crystal; space group; functional; hole mass (harmonic mean over directions) [m_e]
rhombohedral Mg4ZnO5; R-3m; LDA; 1.544
monoclinic AlGaSe2; Cm; r2SCAN+D3(BJ); 0.804